Calculated properties

Formula, Case, Functional, Remark, Net Cu growth per cycle (300 °C) [atoms/nm²], Net Cu growth per cycle (400 °C) [atoms/nm²]
"two-step thermal ALD of Cu on Cu(111), with a [CuI]3 dose followed by a CH3CH(CH3)OH dose", "doses: 10 Pa for 2 s then 100 Pa for 10 s, with 5 s purges", a mean-field microkinetic model on RPBE//rev-vdW-DF2 (worse than guessing on published processes), "this model missed its lab check; growth may be false or begin too cold, as the functionals may put it too far downhill; unlimited, CVD-like growth from an endless supply of gas", 0.20, 8.1